First-principles data

PET-MAD-S 1.6 (machine-learned potential) gives the (110) surface of WPt2Cu in P4/mmm (5.9 Å film) a surface energy of 2.6 J/m2. r2SCAN+SOC predicts that the (10-10) surface of La3RhAg2In3 in P-62m (19.5 Å film) (remark: doubtful: it includes the strain energy of another functional's geometry) has a surface energy of 0.9 J/m2.